DFT results

PET-OMat-S (machine-learned potential) predicts that Ti3IrSi4 (space group Pm) has a VRH shear modulus G of 68.73 GPa, a polycrystalline Young's modulus (Hill) of 179.9 GPa, a ν_VRH of 0.309, a polycrystalline longitudinal sound velocity of 6.229 km s⁻¹, a S-wave velocity of the polycrystalline material of 3.277 km s⁻¹ and a Debye temperature ΘD from the average sound velocity of 447.0 K.
PET-OMat-S (machine-learned potential) predicts that Ni9Pt2Pd (space group No. 65) has a wavenumber of the lowest-lying optical phonon at the Brillouin zone centre (negative if imaginary) of 80.64 cm⁻¹.
GGA-PBEsol predicts that Ge2SiN4 (space group P21/m) (-1% uniaxial strain along [100]) has a d_max from Si to its first coordination shell of 1.767 Å and an average Poisson strain of 0.301 %.
GGA-PBE predicts that VWO4 (space group No. 10) has a shortest V–neighbor distance in the first coordination shell of 1.981 Å and a d_max from V to its first coordination shell of 2.000 Å.
r²SCAN predicts that GeSb2Se4 (space group No. 166) ((0001)-plane biaxial strain: +0.75%) (remark: doubtful) has a density of states within about 0.2 eV of the Fermi energy of 0.323 states/eV per atom.
HSE06@PBE gives HfSi3O8 (space group No. 115) (at a pressure of 12 GPa) a theoretical direct band gap of 5.979 eV.
GGA-PBEsol gives Pb2CaTeO6 (space group No. 225) a theoretical direct band gap of 2.526 eV.
PBE+U gives Ni2Na2CsF7 (space group No. 139) a cell length a of 4.106 Å and a c lattice constant of 20.22 Å.